First-principles data

With DFT-r2SCAN, we obtain for Hf₃Si in Pm3̄m, no. 221 (lattice fixed to that of Ti₃Si) a D(E) averaged from about 0.2 eV below to about 0.2 eV above EF of 0.746 states/eV per atom, an average band velocity magnitude at EF of 4.671 10⁵ m/s, a direction-averaged Drude plasma frequency of 5.917 eV and a product of resistivity and electron mean free path, averaged over directions of 8.017 10⁻¹⁶ Ω m².

Calculations on CaGaH5 in P21 (+3% biaxial strain in the (001) plane, other dimensions held) with DD-r2SCANH+SOC yield a calculated minimum vertical band gap of 5.114 eV.

Calculations on CsTlO₂ in R3̄m, no. 166 (-2.25% (0001) biaxial strain) with DFT-r2SCAN yield a calculated minimum vertical band gap of 1.716 eV.

Calculations on CsCuS in Cmcm, no. 63 with DFT-r2SCAN yield a V/N of 37.1 Å3/atom.